- Si (silicon), complex formed by substitutional gallium and substitutional platinum, charge 0, spin 1/2, about Cs symmetry, nucleus: Ga with 3 Si at 2.39 to 2.41 Å and 1 Pt at 2.50 Å, part of the defect, 2.5 Å from the atom with the most spin: DD-PBE0 on HSE06 geometries spin density integrated over the atom's Voronoi cell 0.017 electrons
- monoclinic HfO2 in P21/c, Al on Hf's site next to Sc on Hf's site, charge -1, spin 1/2, about C1 symmetry, nucleus: Hf with 7 O at 2.03 to 2.28 Å, 3.68 Å from the atom with the most spin: PBEsol on HSE06 geometries (remark: this charge is never the stable one) spin density integrated over the atom's Voronoi cell 0.003 electrons
- A-type lanthanum oxide, complex formed by hafnium replacing lanthanum and an oxygen monovacancy, charge 0, spin 1/2, on the O site with 4 La at a mean 2.39 Å, about Cs symmetry, nucleus: La with 7 O at 2.36 to 2.70 Å, 3.76 Å from the atom with the most spin: DD-PBE0 on HSE06 geometries (remark: this charge is never the stable one) spin density integrated over the atom's Voronoi cell 0.018 electrons
- alpha-quartz SiO2 in P3221, Re on Si's site, charge +2, spin 1/2, about C2 symmetry, nucleus: Si with 4 O at 1.58 to 1.73 Å, 3.28 Å from the atom with the most spin, mean of 2 alike: PBEsol on HSE06 geometries spin density integrated over the atom's Voronoi cell 0.003 electrons
- HfSiO4 (hafnium silicate) in #141, nickel replacing hafnium, charge 0, spin 1, about C1 symmetry, nucleus: Hf with 8 O at 2.08 to 2.29 Å, 3.28 Å from the atom with the most spin: HSE spin density integrated over the atom's Voronoi cell 0.000 electrons
- GaP (gallium phosphide), titanium replacing gallium, charge 0, spin 1/2, about D2 symmetry, nucleus: P with 4 Ga at 2.36 Å, 5.95 Å from the atom with the most spin, mean of 4 alike: PBEsol on HSE06 geometries (remark: another electronic state than HSE06's) spin density integrated over the atom's Voronoi cell -0.002 electrons
- 4H-SiC in P63mc, vanadium (V, which isn't a vacancy) on Si's site next to interstitial F, 4H polytype, charge -1, spin 1/2, on the hexagonal site of Si, about Cs symmetry, nucleus: Si with 4 C at 1.89 to 1.91 Å, 3.11 Å from the atom with the most spin, mean of 2 alike: DD-PBE0 on HSE06 geometries (remark: a mean over unlike nuclei or directions) spin density integrated over the atom's Voronoi cell 0.005 electrons
- tetragonal rutile tin dioxide, indium replacing tin, charge +1, spin 1, about C2v symmetry, nucleus: Sn with 6 O at 2.05 to 2.08 Å, 3.64 Å from the atom with the most spin, mean of 4 alike: HSE spin density integrated over the atom's Voronoi cell -0.001 electrons